Calculated properties

1. low-density amorphous InGaZnO4 (4.75 g/cm³), O atom (neighbours Ga at 1.87 Å (which has 4 O), In at 2.06 Å (3 O), In at 2.18 Å (5 O); 3.45 Å from the defect) at an O vacancy holding one H (charge 0; as H on metal; the missing O was bonded to 2 In and 1 Zn; nearest metals In at 1.6 Å, Zn at 2.4 Å, In at 2.4 Å, Ga at 3.0 Å and In at 3.7 Å): LAK on r²SCAN geometries (remark: not checked against measurements; a learned potential made the glass; it may ionize in a larger cell; this form is never the stable one in HSE06) ¹⁷O isotropic hfcc -49.8 MHz, ¹⁷O hyperfine tensor eigenvalue closest to zero -41.3 MHz, ¹⁷O hyperfine principal value (intermediate in magnitude) -41.6 MHz, ¹⁷O hyperfine principal value (largest in magnitude) -66.3 MHz